Calculated properties

Calculations on the etch step (*O)2SiF2 + CF3(g) → (*O)SiF2(CF3) + *O• (CF3• breaking the Si-O back bond, from the Si side) on amorphous SiO2 surface with 4.1 fluorine atoms per square nanometer (site with one Si having initial d(Si–F) = 1.56, 1.58 Å and d(Si–O) = 1.60, 1.61 Å, breaking the 1.61 Å bond, cell area 1.45 nm²) with HSE06-D3(BJ)//r²SCAN+rVV10 (remark: not checked against measurements; one patch of a glass that a learned potential made; one site of one small amorphous model; the surface is metastable, as it has a lower form) yield an adsorption energy before reaction (negative if bound) of -0.22 eV.